Computed values

1. ZnO(0001) (wurtzite, hydroxylated, 5.6 bridging OH/nm²), surface O atom (bonded to 2 Zn, and to Zn of the adsorbate; 0.3 Å above the adsorbate-free surface's top heavy atom) beside the adsorbed product of the step O-ZnEt* + OH → O-Zn(OH)* + Et (earlier: ZnEt2 binds at O-H and loses Et as C2H6), coverage 0.92 per nm²: r2SCAN ΔSCF on r2SCAN+rVV10 geometries (remark: its lab check passed, but had no case like this; the slab has an unscreened polarization field; the product may have lower forms) final-state component of the O 1s CLS (referenced to the substrate line) 0.00 eV